Simulation summary

DFT (r2SCAN) predicts that Ag3Ca2Ga2 in C2/m, No. 12 has a R at λ = 450 nm of 62 %, a R at λ = 550 nm of 64 %, a R at λ = 633 nm of 68 % and a R at λ = 650 nm of 69 %.

DFT (r2SCAN) predicts that AgHf2In3 in P4/mmm, No. 123 has a total DOS at the Fermi energy calculated with SOC of 0.48 per eV per atom.